Compound; Symmetry; Functional; Magnetic moment per atom [μB per atom]
ScCCl; C2/m, no. 12; r2SCAN+rVV10; 0.0
Mn3LiO4; P-4m2, no. 115; DFT-r2SCAN; 0.0
V2Gd3B10; P6/mmm, no. 191; DFT-PBE; 0.0
AlBeIrRh; I4/mmm, no. 139; DFT-r2SCAN; 0.0
AgSrSF; P4/nmm, no. 129; HSEsol; 0.0
LiScGe2O6; R3; DFT-r2SCAN; 0.0
YP3O9; Cc, no. 9; r2SCAN0; 0.0
W4Si8N16Se3; P-1; r2SCAN+rVV10; 0.0